Simulation summary

## Hg3SbBr2Cl [Pm]
r2SCAN+rVV10 results
electron effective mass in the lightest direction: 0.07 m_e
largest principal value of the conduction-band effective mass tensor: 0.80 m_e
conduction-band density of states effective mass: 0.24 m_e
splitting between the lowest and next conduction bands at the conduction band minimum: 0.89 eV
closest approach in energy of the next band to the lowest conduction band in the vicinity of the CBM: 0.81 eV
magnitude of the exchange splitting of the conduction band edge: 0.00 eV

## HgIn₂O₄ [Fd-3m, No. 227]
r²SCAN results
electron effective mass in the lightest direction: 0.14 m_e
largest principal value of the conduction-band effective mass tensor: 0.14 m_e
splitting between the lowest and next conduction bands at the conduction band minimum: 3.04 eV
closest approach in energy of the next band to the lowest conduction band in the vicinity of the CBM: 2.96 eV
magnitude of the exchange splitting of the conduction band edge: 0.00 eV
smallest principal effective mass of holes: 3.99 m_e

## CaSc₂Se₄ [Fd-3m, No. 227]
r²SCAN results
electron effective mass in the lightest direction: 0.72 m_e
largest principal value of the conduction-band effective mass tensor: 0.72 m_e
splitting between the lowest and next conduction bands at the conduction band minimum: 0.00 eV
closest approach in energy of the next band to the lowest conduction band in the vicinity of the CBM: 0.00 eV
magnitude of the exchange splitting of the conduction band edge: 0.00 eV
smallest principal effective mass of holes: 2.09 m_e

## RaIn₂P₂ [P6₃/mmc, No. 194]
r2SCAN+rVV10 results
electron effective mass in the lightest direction: 0.04 m_e
largest principal value of the conduction-band effective mass tensor: 0.12 m_e
splitting between the lowest and next conduction bands at the conduction band minimum: 0.94 eV
closest approach in energy of the next band to the lowest conduction band in the vicinity of the CBM: 0.83 eV
magnitude of the exchange splitting of the conduction band edge: 0.00 eV
smallest principal effective mass of holes: 0.05 m_e

## K2TeO3 [P-3]
r²SCAN results
electron effective mass in the lightest direction: 1.08 m_e
largest principal value of the conduction-band effective mass tensor: 1.79 m_e
splitting between the lowest and next conduction bands at the conduction band minimum: 1.15 eV
closest approach in energy of the next band to the lowest conduction band in the vicinity of the CBM: 0.74 eV
magnitude of the exchange splitting of the conduction band edge: 0.00 eV
smallest principal effective mass of holes: 1.76 m_e

## CaTb₂S₄ [I-42d, No. 122]
r²SCAN results
electron effective mass in the lightest direction: 0.54 m_e
largest principal value of the conduction-band effective mass tensor: 0.73 m_e
splitting between the lowest and next conduction bands at the conduction band minimum: 0.12 eV
closest approach in energy of the next band to the lowest conduction band in the vicinity of the CBM: 0.09 eV
magnitude of the exchange splitting of the conduction band edge: 0.00 eV
smallest principal effective mass of holes: 0.68 m_e

## orthorhombic Ba₂In₂O₅
a calculation of effective masses (r2SCAN on HSE06's structure, without spin-orbit coupling) results
electron effective mass in the lightest direction: 0.27 m_e
largest principal value of the conduction-band effective mass tensor: 0.31 m_e
conduction-band density of states effective mass: 0.28 m_e
splitting between the lowest and next conduction bands at the conduction band minimum: 2.56 eV
closest approach in energy of the next band to the lowest conduction band in the vicinity of the CBM: 2.42 eV
magnitude of the exchange splitting of the conduction band edge: 0.00 eV